First-principles data

Cd4Zn4S3Te5 in P3m1
functional: MACE-MPA-0 (machine-learned potential)
frequency of the lowest Γ-point optical mode (negative values denote imaginary frequencies): 16.62 cm^-1